## dissociation of adsorbed CH₃OH into adsorbed CH₃O and H on Mo(321) with 2.4 preadsorbed Cp ligands per nm², lateral cell area: 1.67 nm²
r2SCAN+rVV10//rev-vdW-DF2 results
remark: the same calculation in rev-vdW-DF2 missed its lab check on clean surfaces' barriers; the layer has a lower arrangement that the search missed
activation barrier from the adsorbed reactant: 0.28 eV
reverse activation barrier from the separately adsorbed products: 2.12 eV

## C diffusion along the Σ9 (114)[1-10] symmetric tilt grain boundary in fcc Rh
GGA-PBEsol results
remark: the same calculation in r2SCAN missed its lab check
energy of the substitutional C above the most stable state of C there: 1.40 eV
energy of the interstitial C above the most stable state of C there: 0.00 eV

## amorphous In-Zn oxide (In:Zn = 5:1), O atom (of a hydroxyl; neighbours Zn at 2.06 Å (which has 4 O), In at 2.21 Å (5 O), In at 2.46 Å (6 O); H at 0.972 Å; 0.97 Å from the defect) at an O vacancy holding two H (charge +2; as one H on metal and a hydroxyl; the missing O was bonded to 3 In; nearest metals In at 2.0 Å, In at 2.1 Å, In at 2.3 Å, Zn at 3.4 Å and In at 3.6 Å)
r²SCAN results
remark: not checked against measurements; a learned potential made the glass; without the cell's charged background, about 0.2 eV higher per unit of positive charge; with the core hole its sign may differ
initial-state O 1s binding-energy shift (relative to its element's mean in the defect-free film): 1.10 eV
initial-state O 1s binding-energy shift (relative to the same atom without the defect): 1.93 eV

## bare Ge(100), with buckled dimers (p(2×2)), C atom (in C4H10Ga; bonded to 2 H, C and Ga; one of 2 alike) of reacted GaEt3 (split into C4H10Ga (on Ge) and C2H5 (on Ge)), coverage 0.78 per nm²
r2SCAN ΔSCF on r2SCAN+rVV10 geometries results
remark: not checked against measurements; other products may be lower
core-level C 1s binding-energy shift (relative to C bonded to 2 H, C and Ga in gaseous GaEt3): -1.36 eV
initial-state part of the C 1s shift (relative to C bonded to 2 H, C and Ga in gaseous GaEt3): 0.59 eV
final-state (screening) part of the C 1s shift (relative to C bonded to 2 H, C and Ga in gaseous GaEt3): -1.95 eV

## wet-chemical oxidation of the Ge-Si bond in native-oxide-capped SiGe (Ge(OSiH₃)₂(SiH₃)-SiH₃ cluster) by aqueous H₂O₂, extra explicit H2O: 3, etchant: 1 mol/L, reaction type: multistep oxidation
LC-ωPBE-D3(BJ)/SMD//B3LYP-D4 results
remark: this method missed its lab check; in ωB97M-V/SMD it lies below a neighboring minimum, so is no barrier from that side
Gibbs energy of the first transition state relative to the separated reactants (Si-O forms and 2 H transfers, 25 °C): 73.9 kJ/mol

## wurtzite AlN (P6₃mc), boron–germanium complex (BAl–GeAl), charge 0, spin 1/2, about C1 symmetry, nucleus: N with 1 B at 1.58 Å, 2 Al at 1.93 to 1.95 Å and 1 Ge at 2.08 Å, 2.08 Å from the atom with the most spin
HSE results
remark: this charge is never the stable one
net p spin on the atom (in its PAW sphere): 0.140 electrons

## regular Si-O bond near the interface of HfO2/nitrided SiO2 on Si(001), 1.4 Å into the amorphous SiO2 from interface 2, the first interface of SiO2 with HfO2, total charge 0, reaction: among the atoms of Si-O + a free H atom, a step that breaks Hf-O and Hf-O and forms Hf-O, Hf-O, Hf-O and O-H
RPBE results
remark: one path at one site in one model; a more direct path may be much lower; the path may cross electronic states; may include a change elsewhere in the stack; not checked against measurements
forward barrier: 0.84 eV

## fluorinated monoclinic HfO2(-111), with 18.3 F per nm², C atom (bonded to 3 H and N; C-N 1.46 Å; one of 2 alike) of intact adsorbed Hf(NEtMe)4, coverage 0.76 per nm²
r2SCAN ΔSCF on r2SCAN+rVV10 geometries results
remark: not checked against measurements; the surface is metastable, as it has a lower form; a bond of the surface opens
core-level C 1s binding-energy shift (relative to C bonded to 3 H and N in gaseous Hf(NEtMe)4, a mean over 4 such atoms): 0.37 eV
initial-state part of the C 1s shift (relative to C bonded to 3 H and N in gaseous Hf(NEtMe)4, a mean over 4 such atoms): 1.27 eV
final-state (screening) part of the C 1s shift (relative to C bonded to 3 H and N in gaseous Hf(NEtMe)4, a mean over 4 such atoms): -0.90 eV

## 4H-CSi (P6₃mc), scandium–silicon complex (ScSi–SiC), 4H polytype, charge +3, on the Si site with 4 C at 1.88 to 1.89 Å and the C site with 4 Si at 1.89 Å, atom: Sc with 6 Si at 2.30 to 2.82 Å and 4 C at 2.36 to 2.69 Å, part of the defect
r2SCAN ΔSCF results
remark: such values missed their lab check, which had only other elements
initial-state part of the Sc 2p shift (relative to Sc on Si's site at charge -1): 2.35 eV

## adsorbate-free Ir(111) surface, ordered monolayer of the phosphonic acid C11H25O3P (R-PO(OH)2 → RPO3H* + ½ H2, R = undecyl), 4.49 molecules/nm², 2 per cell
rev-vdW-DF2 results
number of gauche bonds in the tails: 0 per cell
mean number of bonds to the surface: 2 per molecule
mean bond length from the molecule's O to the surface's Ir: 2.16 Å

## complexation reaction [Au(C₃H₄N₂)(OH)] + C₃H₃N₂⁻ → [Au(C₃H₃N₂)₂]⁻ + H₂O in water, ligand, in any protonation state: pyrazole
DLPNO-CCSD(T)/CBS//B3LYP-D4 plus ωB97M-V/SMD solvation with no outer waters results
remark: the same calculation in ωB97M-V/SMD missed its lab check; the method's mean absolute error on like measurements is 9.5 log units
log10 of the binding constant at 25 °C: 14.0

## α-cristobalite SiO₂(101) surface with 4.9 single silanol groups/nm², reaction In-O-H* + SiH3(NiPr2) → In-O-SiH3* + HNiPr2 (next cycle's ligand exchange; following O-H* + InMe3 → O-InMe2* + CH4 and then O-InMe2* + H2O → O-InMe(OH)* + CH4 and then O-InMe(OH)* + H2O → O-In(OH)2* + CH4; the grafted In is bonded to one O and one OH of the surface), lateral cell size 1.63 nm²
HSE06-D3(BJ)//r2SCAN+rVV10 with a ωB97M-V cluster correction results
remark: r2SCAN+rVV10 missed its lab check on barriers; a barrierless path may exist; a lower path may exist; the starting surface has a lower form
activation barrier (from the adsorbed state): 0.14 eV
transition-state energy (relative to the separated reactants): -0.45 eV

## amorphous multicomponent oxide with In, Ga and Zn cations in a mole ratio of 5:1:6, O atom (bonded to 1 In and 3 Zn; 3.20 Å from the defect) at interstitial H (charge +1; as a hydroxyl; nearest metals Zn at 2.4 Å, In at 2.5 Å, In at 2.6 Å, In at 2.7 Å and In at 3.0 Å)
r²SCAN results
remark: such values missed their lab check; a learned potential made the glass; the structure isn't a minimum in HSE06; the sign means little, as η is near 1
quadrupole coupling C_Q of ¹⁷O: 1.86 MHz
field-gradient asymmetry η: 0.92

## clean α-Al₂O₃(0001) surface, etch step CF3I(g) → CF3 (on 1 O) + I (on 1 Al), with the surface's O-Al and O-Al formed (CF3I breaking its C-I bond), 1.37 nm² slab model
HSE06-D3(BJ)//r2SCAN+rVV10 results
remark: the saddle may be that of another motion
computed gap of the thin slab with its surface states (at the transition state): 1.07 eV

## 4H-SiC (P63mc) doped with thallium to 3.0×10²¹ cm⁻³ (6.25% of the silicon sites), periodic supercell, dopant charge state q = 0, h site next to 4 C, undoped r2SCAN cell parameters, site point group 3m, SOC not included
TASK on r2SCAN geometries results
remark: not checked against measurements; another form is close in energy, and other methods may prefer it; its carriers are neither clearly free nor bound
magnetic moment per dopant: 0.47 μB
magnetic moment on Tl: 0.05 μB
magnetic moment on Tl's neighbors: 0.25 μB

## Co interstitial in a-Zn₂SiO₄, +3 charge state, Fermi level at the middle of the gap, averaged over supercells using the most stable site in each
PBEsol on r2SCAN geometries results
remark: not checked against measurements; a learned potential made the glass
solution energy (against bulk Co): 1.35 eV
solution energy (against a free Co atom): -4.47 eV

## cubic BN (F4̄3m), magnesium–silicon complex (MgB–SiB), charge state +1, total spin 1/2, point group approx. Cs
HSE results
net spin on all the B atoms: -0.02 electrons
net spin on all the Mg atoms: 0.03 electrons
net spin on all the N atoms: 0.98 electrons
net spin on all the Si atoms: 0.00 electrons

## Ge–Si scission in SiGe by F⁻(aq) with NH₄⁺(aq) (cluster model: GeH₃-SiH₃), direct reaction with 1 M pre-associated etchant without forming an adduct, 3 extra explicit solvent waters
DLPNO-CCSD(T)/CBS//B3LYP-D4 plus ωB97M-V/SMD solvation results
remark: this method missed its lab check; the change with temperature is unreliable; rough, as its top isn't a saddle; ωB97M-V's barriers for Ge and SiGe are far above those from measured etch rates
log10 of the Eyring rate per bond in s⁻¹ (80 °C, 1 mol/L of preassociated etchant): -14.6

## diffusive transport of titanium along the Ir(111)/TiN(111) coincidence interface (TiN terminated by N), lattices matched 16:13 by surface cells, in-plane rotation 13.9°, TiN lattice strained to fit by 0.8% and 0.8%
GGA-PBEsol results
remark: the same calculation in r2SCAN missed its lab check; an idealized interface
migration barrier of the Ti interstitial or interstitialcy (along [-101]): 2.50 eV
migration barrier of the Ti interstitial or interstitialcy (along [1-21]): 2.50 eV

## Si₂N₂O in the amorphous state, reaction Si-O + H2S → Si-SH + H-O of one molecule with one Si-O bond, one bond chosen as representative, 1.64 Å long, coordination 1 O + 3 N at the attacked Si and 2 Si at the leaving O, angle at that O 133°
r2SCAN on r2SCAN+rVV10 geometries results
remark: barely checked against measurements; a learned potential made the glass; probably about 0.2 eV too low, to judge by coupled cluster on molecules; the attacked bond doesn't fully break
transition-state energy (relative to the free gas and the empty glass): 4.20 eV

## elementary step SiH₂I₂* → SiH₂I* + I* on tetragonal MoSi₂(112) (Si termination) with C₆H₆ pre-adsorbed at 1.8 per nm², lateral cell area: 1.65 nm²
RPBE//rev-vdW-DF2 results
energy of the transition state relative to the gas-phase reactant: 0.65 eV

## antipolar orthorhombic (Pbca) ZrO2 with La on 6.25% of the cation sites and compensating vacancies on 1.56% of the O sites, clamped to the polar phase's (111) plane at -1% biaxial strain, in its own lowest orientation, one quasi-random Zr30La2O63 cell
LDA results
remark: not checked against measurements
shortest edge of the pseudocubic cell: 4.998 Å
middle edge of the pseudocubic cell: 5.052 Å
longest edge of the pseudocubic cell: 5.217 Å

## Br-for-NH₂ exchanged GaN(101̄0) at 6.1 per nm², with one NH₂ on each top Ga and one H on each top N before the exchange, A = 0.99 nm² per surface cell
RPBE//r2SCAN+rVV10 results
shift of the vacuum level from the unmodified surface (against the potential deep in the slab): 2.06 eV

## ZrF₄(1̄11) in the β phase, reaction ZrI* + F* + SiI4(g) → ZrI2* + SiFI3(g) at a top Zr atom (originally bonded to 6 F), A = 1.80 nm² per surface cell
r2SCAN+rVV10 results
remark: not checked against measurements
reaction energy of the ligand's uptake: 0.25 eV